Computed values

Within DFT-r2SCAN, VNb$_2$C$_2$(0001) surface in #160 is found to have a specific surface energy of 2.30 J/m^2.
SnZnCu$_2$Te$_3$Se(001) surface in #8 was studied in r²SCAN+rVV10, where its specific surface energy equals 0.46 J/m^2.
Within r²SCAN+rVV10, Sc$_3$BO$_6$(021) surface in #36 is found to have a specific surface energy of 1.29 J/m^2.
The (112) surface of YMn2Ge2 in I4/mmm was studied in DFT-r2SCAN, where its specific surface energy equals 1.25 J/m^2.